Simulation summary

| Crystal | System | Functional | Remark | Result |
|---|---|---|---|---|
| Si3N4(0001) (β phase, NH2: 6.0 nm⁻², NH: 6.0 nm⁻²) | Se atom (in HSe, which has no bond to the surface; bonded to H; accepting 4 H bonds from N) of reacted H2Se (split into HSe (with no bond to the surface) and H (on N)), at a coverage of 0.67/nm² | PBEsol ΔSCF on r2SCAN+rVV10 geometries | its lab check passed, but had no case like this; its calibration, in a metal, may not carry over; other products may be lower | core-level Se 3d5/2 binding energy (from the vacuum level of the adsorbate-free surface, calibrated to one measured line) 56.82 eV |
| clean (010) face of orthorhombic NiSi (Pnma, shortest axis b) | Se atom (bonded to 2 H, and to Ni of the surface) of intact adsorbed H2Se, at a coverage of 0.89/nm² | PBEsol ΔSCF on r2SCAN+rVV10 geometries | its lab check passed, but had no case like this; the thin slab distorts; the surface is metastable, as it has a lower form; its calibration, in a metal, may not carry over; at best metastable, as a reacted form is lower | core-level Se 3d5/2 binding energy (from the Fermi level, calibrated to one measured line) 55.70 eV |
| Ir(111), with a quarter layer of O in fcc hollows (2×2) | Se atom (bonded to 2 H, and to Ir of the surface) of intact adsorbed H2Se, coverage 0.98 per nm² | PBEsol ΔSCF on r2SCAN+rVV10 geometries | its lab check passed, but had no case like this; its calibration, in a metal, may not carry over | core-level Se 3d5/2 binding energy (from the Fermi level, calibrated to one measured line) 55.77 eV |
| Ru(0001) with a quarter monolayer of atomic oxygen adsorbed at hcp hollows in a (2×2) arrangement | Se atom (bonded to 2 H, and to Ru of the surface) of intact adsorbed H2Se, at a coverage of 0.99/nm² | RPBE ΔSCF on r2SCAN+rVV10 geometries | its lab check passed, but had no case like this; its calibration, in a metal, may not carry over; at best metastable, as a reacted form is lower | core-level Se 3d5/2 binding energy (from the Fermi level, calibrated to one measured line) 55.84 eV |